Computed values

| Formula | Space group | System | Theory | Remark | Result |
|---|---|---|---|---|---|
| low-cristobalite SiO2 (101) facet terminated by single silanols at 4.9/nm² | - | surface O atom (bonded to Si, and to Ta of the adsorbate; level with the adsorbate-free surface's top heavy atom) beside reacted Ta(NMe2)5 (turned into C10H31N5Ta (with H from the slab, on O)), coverage 0.61 per nm² | r2SCAN+rVV10 | other products may be lower | d(O–Si) 1.61 Å; surface–adsorbate O–Ta bond length 2.01 Å |
| β-Si3N4 | P63/m | hafnium–oxygen complex (Hf(Si)–O(N)), charge -3, C1 but nearly Cs symmetry | RPBE at r2SCAN's lattice | - | O-Si bond distance at the defect site 1.750 Å |
| Si2N2O | Cmc21 | antisite oxygen on the nitrogen sublattice (O(N)), charge -1, C1 symmetry | r²SCAN | - | shortest O–Si bond length at the defect 1.585 Å; net spin magnetic moment 0 μ_B |
| Si(100)-(2×1), with one OH and one H on each dimer, and every OH on the same side of the row | - | surface O atom (bonded to Si, and to Hf of the adsorbate; level with the adsorbate-free surface's top heavy atom) beside the adsorbed product of the step O-H* + HfCl4 → O-HfCl3* + HCl, coverage 0.85 per nm² | r2SCAN+rVV10 | the product may have lower forms | d(O–Si) 1.65 Å; surface–adsorbate O–Hf bond length 1.92 Å |
| OH-terminated 4H-SiC(0001) (one OH per surface Si atom) | - | surface O atom (bonded to Si, and to Hf of the adsorbate; level with the adsorbate-free surface's top heavy atom) beside the adsorbed product of the step O-H* + Hf(NMe2)4 → O-Hf(NMe2)3* + HNMe2, coverage 1.02 per nm² | r2SCAN+rVV10 | an idealized termination; the product may have lower forms | d(O–Si) 1.61 Å; surface–adsorbate O–Hf bond length 2.04 Å |
| (2×1)-reconstructed Si0.5Ge0.5(100) with each dimer atom capped by a single H | - | O atom (bonded to 2 Si of the surface) of reacted MoO2Cl2 (split into Cl2HMoO (with H from the slab, on Ge) and O (on Si)), coverage 0.82 per nm² | r2SCAN+rVV10 | one random arrangement of the alloy; other products may be lower | r(O_ads–Si_surf) 1.63 Å; perpendicular height above the outermost heavy atom of the adsorbate-free substrate -1.4 Å |